Computed values

Calculations on the reaction N-H* + SiH2Cl2 → N-SiH2Cl* + HCl (first ligand exchange) on NH-terminated TiN(111) with NH at every N site of the next layer (lateral cell area of 0.93 nm²) with r²SCAN+rVV10 yield a length of the new Si-N bond in the product of 1.68 Å.

With r²SCAN+rVV10, we obtain for the reaction N-H* + SiH2(NEt2)2 → N-SiH2(NEt2)* + HNEt2 (first ligand exchange) on AlN(10-10), with one NH2 on each top Al and one H on each top N (0.93 nm² cell) a length of the new Si-N bond in the product of 1.71 Å.